DFT results

## monoclinic ZrO2 (space group P21/c), N on O's site next to Sr on Zr's site, charge -1, at a 3-fold site of O, C1 symmetry
PBEsol at r²SCAN's lattice results
N–O bond length at the defect: 1.499 Å